Calculated properties

- HgBeZn2S2Se2 [P2, monoclinic]: HSE06 minimum distance from Hg to its nearest neighbors 2.536 Å, distance from Hg to its farthest first-shell neighbor 2.603 Å